According to r2SCAN, In4P2AsSb (space group Pm, no. 6) has a mean distance from In to its 4 nearest neighbours of 2.654 Å. At the r2SCAN level, Si12ON15 (space group Pm) (remark: doubtful) shows a largest spin moment on one atom of 0.000 μB. At the PBE+D3(BJ) level, B4P3N (space group P63mc) shows a hole mass (harmonic mean over directions) of 0.343 m_e. According to PBE, CuCo(100) surface (space group C2/m, no. 12) (12.3-Å-thick slab) has a density of states within about 0.2 eV of the Fermi level of 0.893 states/eV per atom, a spin polarisation near the Fermi level of -63.72 % and a largest spin moment on one atom of 1.692 μB. According to MACE-MPA-0 (machine-learned potential), the (111) surface of vacancy-ordered double perovskite Rb2TeCl6 (space group Fm-3m) (18.3 Å film) has a surface energy of 0.06 J/m2. According to PBEsol, N substituting for C (site 1 of 4) in GeSi3C4 (space group P3m1) (1 in 16) has a substitution energy of -0.08 eV. According to LDA, a sheet of W2S3Se (space group Cm, no. 8) (N = 2 layers) (remark: doubtful) has a mean electron effective mass of 0.54 m_e. According to PET-OMat-S+D3(BJ) (machine-learned potential), a neutral vacancy on the Cs sublattice in ZnLaCsTe3 (space group Cmcm, no. 63) (vs. pure elements, 36 atoms/cell) has a formation energy of 3.03 eV. According to r2SCAN, a (100) film of RuCo2 (about 9 Å thick ({10-12} on the underlying hexagonal axes)) has a density of states within about 0.2 eV of the Fermi level of 1.168 states/eV per atom, a spin polarisation near the Fermi level of -14.90 % and a largest spin moment on one atom of 2.016 μB. At the PBE level, the (11-20) surface of gamma-MoC (space group P-6m2) (7.3 Å film) shows a surface energy of 3.33 J/m2. At the PBEsol level, the (110) surface of Ru2FeSn (space group Fm-3m) (4.3 Å film) shows a work function of 4.67 eV. According to rev-vdW-DF2, a substitutional Sb impurity at the S site (next to 3 Ta) in MoTaS4 (space group P-6m2, no. 187) (1 out of 16) has a lattice constant a of 3.218 Å, a lattice constant c of 12.72 Å, a mean distance from the doped site to its 3 nearest neighbours of 2.933 Å and a change in volume per atom of 2.010 %. At the r2SCAN level, the (0001) surface of β-Si3N4 (space group P63/m) (7.3 Å film) shows an electron affinity of 3.70 eV. Experimentally, Si3N4 (amorphous) has an electron affinity of 2.1 eV. According to PBE, NiPtFe2 (space group C2/m, no. 12) has a formation energy of -0.08 eV/atom. At the LDA level, a substitutional Bi impurity at the Ti site in δ-TiN (1 out of 16) shows a density of states within about 0.4 eV of the Fermi level of 0.374 states/eV per atom. According to HSE06@PBE, a sheet of HfSSe (space group P3m1, no. 156) (1L) has a theoretical band gap of 1.55 eV. At the HSEsol level, a neutral Mg-on-Ti antisite defect in normal spinel TiMg2O4 (simulation box of 28 atoms) shows a theoretical widest gap near the Fermi level of 4.104 eV, a theoretical gap between filled and empty levels of 0.981 eV, a net spin moment of the cell of 2 μB and a largest spin moment on one atom of 0.419 μB. According to PBEsol, Ti4C3N(11-20) surface (space group R-3m, no. 166) (7.6-Å-thick slab) has a work function of 3.91 eV. According to r2SCAN+rVV10, Mn2Nb4TiHfP4 (space group Pm, no. 6) has a density of states within about 0.4 eV of the Fermi level of 0.443 states/eV per atom, a spin polarisation near the Fermi level of 4.08 % and a largest spin moment on one atom of 2.677 μB. According to PBE, ZnCdMg2O4(110) surface (space group P4mm, no. 99) (6.6-Å-thick slab) has an electron affinity of 3.77 eV. At the rev-vdW-DF2 level, Ga3Ge2(10-11) surface (space group R-3m, no. 166) (7.9-Å-thick slab) shows a density of states within about 0.2 eV of the Fermi level of 0.414 states/eV per atom. According to PBEsol, TiRu2Nb(110) surface (space group Fm-3m, no. 225) (8.7-Å-thick slab) has a surface energy of 2.38 J/m2. According to PBE, a (100) film of TiO2 (slab thickness of about 12 Å) has an electron affinity of 4.29 eV. According to r2SCAN+rVV10, FeB-type HfSi (space group Pnma, no. 62) (remark: doubtful: it includes the strain energy of another functional's geometry) has a formation energy of -0.88 eV/atom. In experiments on HfSi (Pnma), the formation enthalpy is -34 kcal/mol (298 K, listed as formation energy). At the PBE+D3(BJ) level, In2NP(11-20) surface (space group P3m1, no. 156) (7.6-Å-thick slab) shows a theoretical band gap of 0.69 eV. According to PBEsol, a sheet of SnVSe2S2 (remark: doubtful: the cell and its end members may not have kept one structure) has an energy of mixing from VSnSe4 and VSnS4 as such sheets of -4.903 meV/atom. At the PBE level, NbTiSr2O6(100) surface (space group I4/m, no. 87) (5.6-Å-thick slab) shows a work function of 2.86 eV. At the PBEsol level, InScYN3 (space group Imm2, no. 44) shows a volume of 12.7 Å³/atom. According to r2SCAN, MgPbSeTe (space group R3m, no. 160) has a theoretical widest gap near the Fermi level of 0.851 eV and a theoretical gap between filled and empty levels of 0.851 eV. According to PBE, NiPt2Co(110) surface (space group Pmmm, no. 47) (6.5-Å-thick slab) has a work function of 5.22 eV. According to PET-OMat-S (machine-learned potential), Pb3HgS4 (space group Pm-3m, no. 221) has a formation energy of -0.38 eV/atom. According to PBEsol, NiPtMo(100) surface (space group Imm2, no. 44) (5.4-Å-thick slab) has a surface energy of 2.66 J/m2.